Calculations on an O vacancy with added 2 H near the interface of monoclinic HfO2(001) on amorphous SiO2 (1.5 Å into the monoclinic HfO2 from interface 1) with DFT (r2SCAN) (remark: one site in one model; the same calculation in HSE06 missed its lab check) yield a transition level above valence band of monoclinic HfO2 (+2/0) of 2.93 eV and a transition level above valence band of monoclinic HfO2 (0/-1) of 4.34 eV.